orthorhombic ZrPbS3Se [No. 36]; r²SCAN+D3(BJ); calculated bandgap 1.11 eV